rev-vdW-DF2 on r²SCAN+rVV10 geometries predicts that one H2 molecule on free-standing monolayer 1H-WS2 with one S vacancy in the upper face (remark: r2SCAN+rVV10 missed its lab check on the few such cases measured; one such state, which may not be the lowest) has an energy relative to the free gas (dissociated and chemisorbed) of -0.24 eV.
r²SCAN gives the O-site N dopant in amorphous InGaZnO (In/Ga/Zn = 3/1/2) (charge +1, as N bonded to an O, with O bonded to Zn at 1.89 Å, Zn at 2.06 Å, and N bonded to Ga at 1.94 Å, Zn at 1.95 Å, In at 2.19 Å) (remark: a learned potential made the glass) a O-N bond length of 1.494 Å, a highest harmonic wavenumber of the defect's atoms, with the host held of 828 cm-1, a Bader charge of that O of -0.88 e and a Bader charge of that N of -0.84 e.
one-shot HSE06 on r²SCAN+rVV10 orbitals and geometries gives a substrate-free HfO2 film 5 cation layers thick, cut parallel to the (101) plane of the tetragonal P42/nmc crystal (reference cell for hkl: 3.6 × 3.6 × 5.2 Å, adsorbate loading per face: 3 NH3 per 45 Å²) (remark: not checked against measurements) an energy of the crystal that it was cut from relative to the bulk monoclinic (P21/c) phase of 155.5 meV per cation.
r²SCAN ΔSCF predicts that an O atom (neighbours Ga at 1.93 Å (which has 4 O), Zn at 2.01 Å (5 O), Zn at 2.06 Å (4 O), In at 2.23 Å (6 O); 3.59 Å from the defect) at an O vacancy (charge +2; the missing O was bonded to 1 In and 3 Zn; nearest metals Zn at 2.0 Å, In at 2.2 Å, Zn at 2.4 Å, Zn at 2.7 Å and Zn at 3.3 Å) in amorphous InGaZnO4 (remark: not checked against measurements; a learned potential made the glass; includes a lasting rearrangement of the glass; without the cell's charged background, about 0.2 eV higher per unit of positive charge) has a core-level O 1s binding-energy shift (relative to its element's mean in the defect-free film) of 0.35 eV.
PBEsol on r²SCAN+rVV10 geometries gives a w-Al0.67Sc0.33N(0001) capacitor (W(110) electrodes, shorted, V = 0) (t = 8 cation layers, ordered zigzag chains of minority cations, bcc W strained to film, monodomain, abrupt interfaces) (remark: the same calculation in r2SCAN+rVV10 missed its lab check; includes any change in the interface's bonding) a change in the electron barrier on polarization switching (pointing away from the electrode minus toward it) of -0.47 eV.
harmonic transition-state theory on r²SCAN+rVV10//rev-vdW-DF2 predicts that the reaction SiCl2* → SiCl* + Cl* on Si-terminated C54-TiSi2(111) precovered with 17.6 Si per nm² (1.36 nm² cell) (remark: the same calculation in rev-vdW-DF2 missed its lab check on clean surfaces' barriers; the surface itself rearranges; the layer rearranges into a lower form than its reference; an adsorbed state may be short-lived; the layer has a lower arrangement that the search missed; the search may have missed a lower arrangement of the layer) has a log10 of the backward rate constant in s⁻¹ (300 °C, per site at unit coverages) of 6.2.
r²SCAN ΔSCF on r²SCAN+rVV10 geometries predicts that a C atom (in a molecule with no bond to the surface; bonded to 4 C) of intact adsorbed dicobalt hexacarbonyl tert-butylacetylene on amorphous SiO2 with 4.1 Si-CH3 per nm² (coverage 0.69 per nm²) (remark: not checked against measurements; one small patch, and a learned potential made the glass) has a core-level C 1s binding-energy shift (relative to C bonded to 4 C in gaseous CCTBA) of -0.97 eV, an initial-state part of the C 1s shift (relative to C bonded to 4 C in gaseous CCTBA) of -0.44 eV and a final-state (screening) part of the C 1s shift (relative to C bonded to 4 C in gaseous CCTBA) of -0.53 eV.
HSE06 (partly with r²SCAN force constants) + T-matrix and Boltzmann transport gives S at the C position in 4H-carborundum (4H, C(h) site, neutral defects at 1×10²⁰ cm⁻³, directionally averaged) (remark: the same calculation in r2SCAN missed its lab check; from a small supercell, whose images affect the defect strongly) a reduction of the lattice thermal conductivity at 300 K of 45 % and an added thermal resistivity at 300 K of 1.7 m K/kW.